{"formula": "AgCuO2", "sg": "C2/m, no. 12", "xc": "HSE06+SOC", "600 K intrinsic carrier concentration [per cm³]": 1.9e+17, "900 K intrinsic carrier concentration [per cm³]": 4.8e+18}
{"formula": "La2Ag2O2TeSe", "sg": "P4mm, no. 99", "xc": "HSE06+SOC", "900 K intrinsic carrier concentration [per cm³]": 3.6e+14}
{"formula": "BaSrAs2", "sg": "P-62m, no. 189", "xc": "HSE06+SOC", "600 K intrinsic carrier concentration [per cm³]": 1.4e+16, "900 K intrinsic carrier concentration [per cm³]": 5.1e+17}
{"formula": "BiInSe2", "sg": "R3m, no. 160", "xc": "r2SCAN+SOC", "remark": "The undoped crystal's own electrons and holes change the coefficient by 10 μV/K or more up to 10¹⁸ per cm³ at 300 K, up to 10¹⁹ at 600 K and up to 10²⁰ at 900 K, and the second set's often at heavier doping and lower temperature too. Those values hang on the gap, and on giving electrons and holes the same relaxation time. r2SCAN usually makes a gap too narrow. HSE06 gives these bands a gap of 0.20 eV", "300 K intrinsic carrier concentration [per cm³]": 1e+17, "600 K intrinsic carrier concentration [per cm³]": 3e+18, "900 K intrinsic carrier concentration [per cm³]": 1.6e+19}